Simulation summary

| Crystal | Case | Method | Remark | Adsorbate-induced work function change [eV] | Absolute Hirshfeld spin moment of the adsorbate [Bohr magnetons] |
|---|---|---|---|---|---|
| C2H5SH(ads) on clean Ti(0001) | molecularly adsorbed at 0.84 per nm² | r²SCAN+rVV10 | the slab's magnetism is unchecked; the slab's magnetism is probably much exaggerated; at best metastable, as a reacted form is lower in r2SCAN+rVV10 | -0.61 | 0.19 |